Calculated properties

Within LDA on r2SCAN+rVV10 geometries, a Pca2_1 Hf₀.₅Zr₀.₅O₂ (001) slab in vacuum (6 cation layers) (polar axis along c, alternating Hf/Zr layers, uptake of 2 NH₃ per 26 Å² on each face, face polarity labels taken from the as-cut slab) (remark: not checked against measurements; the film left that phase as it relaxed, and what it became depends on the search; sensitive to the arrangement of H) is found to have a vacuum level (VL) offset of the +P face with respect to the −P face of -1.06 eV.
bcc Ta (r²SCAN geometry) was studied in PBEsol + Boltzmann transport with a constant mean free path (remark: the same calculation in r2SCAN missed its lab check), where its effective carrier density derived from the magnitude of the averaged Hall coefficient at 295 K equals 6.69 ×10²² cm⁻³ and its Hall mobility per nm of mean free path at 295 K equals 2.21 cm²/Vs.